Computed values

MoWSe2Te2 (P-6m2), -2.25% (0001) biaxial strain; r²SCAN+D3(BJ) (remark: without LO-TO splitting); highest phonon wavenumber at q = 0 (without LO–TO splitting): 351 cm^-1